DFT results

According to PET-OMAD-S (machine-learned potential), Ta3W3C2N4 (space group P3m1) has a bulk modulus of 346 GPa. At the PET-OMat-S (machine-learned potential) level, Hf2AlB6 (space group P6/mmm) shows a bulk modulus of 210 GPa. At the r²SCAN level, CaZn2Al2 (space group I4/mmm) shows a bulk modulus of 69 GPa. According to PBEsol, CsPdBr3 (space group C2/m) has a bulk modulus of 9 GPa. At the SevenNet-l3i5 (machine-learned potential) level, double perovskite Ca2AlTaO6 shows a bulk modulus of 178 GPa. According to MACE-MPA-0 (machine-learned potential), RbCd4P2As (space group R-3m) has a bulk modulus of 37 GPa. At the PET-OMat-S (machine-learned potential) level, NaAuC2 (space group P4/mmm) shows a bulk modulus of 49 GPa. According to MACE-MPA-0 (machine-learned potential), ordered Sn0.1875Si0.3125Ge0.5 (space group R3m) has a bulk modulus of 64 GPa. At the PET-OMAD-S (machine-learned potential) level, Ge5Te6 (space group C2/m) shows a bulk modulus of 42 GPa. At the PBEsol level, AlB2SbAs2 (space group Cm) shows a bulk modulus of 99 GPa. According to MACE-MPA-0 (machine-learned potential), Nb3Ti5C8 (space group R3m) has a bulk modulus of 287 GPa. According to PBEsol, Mg2Ru2P (space group P4/mbm) has a bulk modulus of 143 GPa.